Simulation summary

| Formula | Symmetry | Method | Remark | Enthalpy of formation [eV atom⁻¹] |
|---|---|---|---|---|
| Nb2CuAl3 | P63/mmc | mBEEF | doubtful: it includes the strain energy of another functional's geometry | -0.46 |